{"compound": "alpha-quartz GeO2", "space_group": "P3221", "lab value": "density = 4.228 g/cm³ (hexagonal, α-quartz type), cohesive energy = 4.9094 eV per atom (hexagonal, 0 K)", "method": "DFT-r2SCAN", "density [g/cm³]": 4.25, "energy above competing phases [meV/atom]": 58, "cohesive energy [eV/atom]": 4.95}
{"compound": "La2Si3O9", "space_group": "P-1", "method": "DFT-r2SCAN", "volume [Å³/atom]": 15.4}
{"compound": "Mo2ZnO4", "space_group": "Ima2", "method": "DFT-r2SCAN", "net moment [μB/atom]": 0.00}
{"compound": "pyrochlore Nd2Ce2O7", "method": "the study of doping limits (r2SCAN, against HSE06's band edges)", "n-type doping limit below the conduction-band bottom [eV]": 1.43, "p-type doping limit above the valence-band top [eV]": 1.40}
{"compound": "Fe8Mn", "space_group": "R-3", "method": "DFT-r2SCAN", "bulk modulus [GPa]": 158}
{"compound": "HfRhGa2", "space_group": "I4mm", "method": "DFT-r2SCAN", "density [g/cm³]": 10.79, "energy above competing phases [meV/atom]": -48, "cohesive energy [eV/atom]": 5.13, "states at Fermi level [per eV per atom]": 0.32}
{"compound": "Mg32Bi15PO72", "space_group": "P3", "method": "DFT-r2SCAN", "calculated band gap [eV]": 1.65}
{"compound": "NiRhBi2", "space_group": "P-3m1", "method": "DFT-r2SCAN", "bulk modulus [GPa]": 112}
{"compound": "scheelite-type yttrium orthovanadate", "space_group": "I41/a", "lab value": "YVO4 (I41/amd): band gap = 3.7 eV (phosphor host, Eu activated)", "method": "DFT-HSE06", "calculated least direct gap [eV]": 4.40}
{"compound": "(101)-oriented WSn7O16 surface", "space_group": "Immm", "method": "DFT-r2SCAN", "surface energy [J/m2]": 1.03}
{"compound": "inverse perovskite SnEu3O", "method": "DFT-r2SCAN", "density [g/cm³]": 7.82, "energy above competing phases [meV/atom]": -83, "cohesive energy [eV/atom]": 4.27, "states at Fermi level [per eV per atom]": 0.46}
{"compound": "wolframite-type scandium niobate", "method": "DFT-r2SCAN", "shear modulus [GPa]": 69, "Young's modulus [GPa]": 184}
{"compound": "(017)-oriented Ta2HfB4 surface", "space_group": "Immm", "method": "DFT-r2SCAN", "work function [eV]": 4.20}
{"compound": "Bi8Pd7NbY8", "space_group": "F-43m", "method": "DFT-r2SCAN", "energy of formation [eV/atom]": -0.89}
{"compound": "NbUC2", "space_group": "R-3m", "method": "DFT-PBEsol", "bulk modulus [GPa]": 253}
{"compound": "(301)-oriented Ba3GeO5 surface", "space_group": "I4/mcm", "method": "DFT-r2SCAN", "remark": "perhaps lowered by a distortion", "surface energy [J/m2]": 0.86}
{"compound": "Zn4Ir2Ac", "space_group": "P42/mnm", "method": "RPBE", "adsorption energy of H by RPBE [eV]": -0.43}
{"compound": "(112)-oriented Ga2FeMn surface", "space_group": "I4/mmm", "system": "slab: large", "method": "BEEF-vdW, on RPBE's structures", "adsorption energy of O by BEEF-vdW [eV]": -0.26}
{"compound": "Ga24Zn23MgO24N24", "space_group": "Cm", "method": "DFT-r2SCAN", "net moment [μB/atom]": 0.00}
{"compound": "CdBiS2Br", "space_group": "C2/m", "system": "start: r²SCAN", "method": "GW (G0W0 from r2SCAN)", "calculated band gap [eV]": 2.74}
{"compound": "Ir4Ni5", "space_group": "I4/mmm", "method": "DFT-r2SCAN", "shear modulus [GPa]": 131, "Young's modulus [GPa]": 338}
{"compound": "YSb7P8O32", "space_group": "Cm", "method": "rev-vdW-DF2", "net moment [μB/atom]": 0.00}
{"compound": "K6ZnSe4", "space_group": "P63mc", "method": "r2SCAN+rVV10", "net moment [μB/atom]": 0.00}
{"compound": "(0001)-oriented Zn3Pt2Y surface", "space_group": "P6/mmm", "method": "DFT-r2SCAN", "surface energy [J/m2]": 1.50}